Simulation summary

Q: What does LAK give for NbS (space group P-6m2) (after r2SCAN structural relaxation)?
A: The product ρλ of resistivity and mean free path (constant mean free path, along a) is 9.59 ×10⁻¹⁶ Ω m², the product ρλ of resistivity and mean free path (constant mean free path, along c) is 6.33 ×10⁻¹⁶ Ω m² and the product ρλ of resistivity and mean free path (constant mean free path, from the conductivity's mean over directions) is 8.19 ×10⁻¹⁶ Ω m².

Task: estimate the RPBE on rescaled r2SCAN geometries result for a freestanding 0.56 nm (100) film of PtSi (space group Pnma) (8 atomic planes, both surfaces ending in Si 0.96 Å above the adjacent Pt plane as cut) (remark: not checked against measurements).
Answer: excess energy over the bulk crystal (0 K) 0.427 eV/atom and excess energy per nominal surface area (0 K) 1.24 J/m²

Task: estimate the HSE06-D3(BJ)//r2SCAN+rVV10 result for tetrakis(dimethylamido)hafnium adsorbed on a full inhibitor layer of hexafluoroacetylacetone (enol) (bound by Hhfac + OH* → C5HO2F6* + H2O; 2.5 per nm²) on a-HfO2 (6.7 OH/nm²) (simulation cell cross-section 1.19 nm²) (remark: not checked against measurements; one patch of a glass that a learned potential made).
Answer: molecular adsorption energy (negative if bound) -0.59 eV

Q: What does RPBE-D3//r2SCAN+rVV10 give for tricarbonyl(1,3-cyclohexadiene)ruthenium adsorbed on β-Si3N4(0001) with 6.0 F and 6.0 NH per nm² (undissociated, 0.67 molecules/nm²) (remark: not checked against measurements)?
A: The adsorption energy (negative if bound) is -0.57 eV.

Q: What does rev-vdW-DF2 give for *CF3C(O)CC(O)CF2O → *CF2C(O)CC(CF3)O + *O over Cu(111) (remark: not checked against measurements)?
A: The reaction energy (each species adsorbed separately) is 1.18 eV.

Q: What does r2SCAN + T-matrix and Boltzmann transport give for the O(Si) defect in c-Si (charge state 0, off-center O resembling a vacancy-interstitial pair, defect density 1e20 cm⁻³) (remark: this method missed its lab check)?
A: The lattice thermal conductivity at 300 K (free paths limited by boundaries to 20 nm) is 11.8 W/(m K), the lattice thermal conductivity at 300 K (free paths limited by boundaries to 100 nm) is 19.9 W/(m K) and the lattice thermal conductivity at 300 K (free paths limited by boundaries to 1000 nm) is 27.3 W/(m K).

Q: What does DFT-PBEsol give for a single Co adatom on one pseudomorphic layer of Au grown on Ru(0001) (remark: the same calculation in r2SCAN+rVV10 missed its lab check on metal adatoms; the added element's arrangement is assumed)?
A: The adsorption energy from the free atom (negative if bound) is -2.951 eV.

Task: estimate the transition-state theory on HSE06-D3(BJ)//r2SCAN+rVV10 result for the reaction [C5H5N]* + Mo(CO)6 → [C5H5N]Mo(CO)5* + CO at a full inhibitor layer of pyridine (bound by pyridine → pyridine*; 0.9 per nm²) on a-Al2O3 (7.2 OH/nm²) (10 Pa gas pressure, 1.11 nm² cell) (remark: not checked against measurements; from a constrained structure, not a true saddle; one patch of a glass that a learned potential made; the slab has a lower form; with estimated vibrations).
Answer: log10 of the rate constant of the reaction from the adsorbed state in s⁻¹ (250 °C) -11.2

Task: estimate the RPBE on rescaled r2SCAN geometries result for a freestanding 0.43 nm (001) film of TiSi2 (space group Fddd) (a < b < c setting, 2 atomic planes).
Answer: density of states at the Fermi level 1.03 states/(eV atom)

Q: What does r2SCAN-D4//ωB97X-D3(BJ) give for gaseous HfCl3(acac) (name: (acetylacetonato)trichlorohafnium) (remark: not checked against measurements)?
A: The vertical ionization energy is 9.26 eV, the adiabatic ionization energy is 9.06 eV, the vertical electron affinity is 1.29 eV, the adiabatic electron affinity is 1.81 eV and the anion vertical detachment energy is 2.21 eV.

Task: estimate the B2GP-PLYP-D3(BJ)//ωB97X-D3(BJ) result for gaseous Si(CF3)F2 (name: difluoro(trifluoromethyl)silicon) (remark: not checked against measurements).
Answer: vertical ionization energy 10.20 eV, adiabatic ionization energy 8.89 eV, vertical electron affinity 1.82 eV and anion vertical detachment energy 3.37 eV

Task: estimate the DFT-PBEsol result for anatase TiO2 with 1 B for Ti and 1 Ta for Ti in 8 formula units (lowest arrangement found, stress-free) (remark: the same calculation in r2SCAN+rVV10 missed its lab check; these methods wrongly put other TiO2 phases below rutile).
Answer: energy relative to the rutile phase -13.4 meV per formula unit

Q: What does LC-ωPBE-D3(BJ)/SMD//B3LYP-D4 give for the reaction of H2O2 with Si(OSiH3)2(OH)–OSiH3 (model compound for SiO2) in water that cleaves the Si–O linkage but not the reagent's O–O bond (microsolvated by 3 extra waters, 1 mol/L etchant, associative route) (remark: this method missed its lab check; the change with temperature is unreliable)?
A: The log10 of the Eyring rate per bond in s⁻¹ (80 °C, 1 mol/L of etchant) is -2.5.

Task: estimate the B2GP-PLYP-D3(BJ)//ωB97X-D3(BJ) result for gaseous IO⁺ (triplet, cation of: iodine monoxide) (remark: the singlet is spin-contaminated, so the true gap is probably about twice this).
Answer: electronic energy of the singlet relative to the triplet 0.28 eV

Q: What does r2SCAN+rVV10//rev-vdW-DF2 give for CH3CHCH* → CH3CCH* + H* on the N-terminated ε-TaN(10-11) surface (remark: the same calculation in rev-vdW-DF2 missed its lab check)?
A: The activation barrier from the adsorbed reactant is 0.57 eV.

Task: estimate the optB86b-vdW result for a bilayer of WSSe (S-W-Se from the bottom) in AbA BcB stacking (stacking notation starts at the bottom, capitals mark anions) (remark: not checked against measurements; sensitive to the choice of valence shells).
Answer: interlayer spacing between the facing atomic planes 3.107 Å